First-principles data

Ca6 Pd1 Sb2 (No. 189), Sn_Sb center, 16.7% Sn substitution by DFT-r2SCAN -> lattice parameter along the a axis 8.324 Å, lattice constant c 4.544 Å, average nearest-neighbor distance at the 9-coordinate dopant site 3.309 Å, volumetric strain based on volume per atom 0.361 %
Au3 Ca3 Mg2 (No. 193) by DFT-r2SCAN -> lattice parameter along the a axis 8.584 Å, lattice constant c 5.988 Å
La1 S1 Se1 Tl1 (No. 160) by DFT-HSE06 -> lattice parameter along the a axis 4.343 Å, lattice constant c 22.79 Å, density 6.081 g/cm3, mean NN distance 3.020 Å, separation of the closest pair of atoms 2.879 Å
Au1 S2 Tl1 (No. 127), Co_Au center, substituted fraction x = 1/8 by DFT-r2SCAN -> lattice parameter along the a axis 7.573 Å, lattice constant c 3.480 Å, average nearest-neighbor distance at the 4-coordinate dopant site 2.211 Å, volumetric strain based on volume per atom -0.983 %